AlTaGe in P4/nmm by HISS → calculated bandgap 0.00 eV
SnCl₂ in C2/m, +1.2% biaxial strain in the (100) plane by DFT-HSE06 → calculated bandgap 2.72 eV [expt.: unstrained SnCl2 (Pnma): band gap = 3.9 eV]
K₂GeBr₄ in C2/m by GW (G₀W₀@PBEsol) → calculated bandgap 3.73 eV
AlIn₄As₄Sb in R3m, +1.5% shear strain between [1-100] and [11-20] by GW (G₀W₀@r2SCAN) (remark: doubtful: the result may have an error that comes from the set-up or the analysis) → calculated bandgap 0.53 eV